(001)-oriented HfNbO₄ surface in P2₁/c, 10.6 Å thick
functional: GGA-PBE
IP: 3.6 eV